Simulation summary

Within r2SCAN, the (113) surface of NbVMn6 [P4/mmm] is found to have an E_surf of 1.86 J/m².